Calculated properties

With hybrid DFT (HSE06), we obtain for the (100) face of Ga5As3Sb2 (I-4m2) (4.1 Å thick film) an EA of 3.70 eV. With DFT (PBEsol), we obtain for Sn substituting for Sb (site 2 of 2) in Al5As2Sb3 (Cm) (1 in 9) a calculated energy separation between the highest filled and lowest empty states of 0.000 eV. Calculations on the (11-20) face of Sc2O (P-3m1) (8.0 Å thick film) with DFT (r2SCAN) yield an electron work function of 3.24 eV. With SOGGA, we obtain for iron at the hafnium position (Fe_Hf) in HfPt2Ni (P4/mmm) (1 out of 8) (remark: doubtful: it includes the strain energy of another functional's geometry) an energy of substitution of 3.06 eV. Calculations on Ti3Mo2Ni (P4/mmm) with SevenNet-0 (machine-learned potential) yield an E_form of -0.42 eV atom⁻¹. Calculations on a neutral platinum antisite on the rhodium site (Pt_Rh) in Rh2PtSn (P4/mmm) (32-atom supercell) with DFT (PBEsol) yield an average DOS within approximately ±0.4 eV of the Fermi level of 0.814 states/eV per atom. With vdW-DF3-opt2, we obtain for Mg10Zn3Ga3 (P-62m) an average DOS within approximately ±0.4 eV of the Fermi level of 0.359 states/eV per atom. With PET-OMAD-S (machine-learned potential), we obtain for Li6Ba4TaNbN8 (C2) an E_form of -0.92 eV atom⁻¹.